{"formula": "Pd on Pd(100), at 400 K and 0.2 ML/s", "xc": "VASP (PBE)", "terrace diffusion barrier [eV]": 0.737, "activation barrier for downward interlayer transport [eV]": 0.901, "log10 island density (cm^-2)": 12.82, "fraction of the seed layer still exposed at 1 ML [%]": 30.4, "atoms entering the seed layer via the exchange mechanism [%]": 0.0}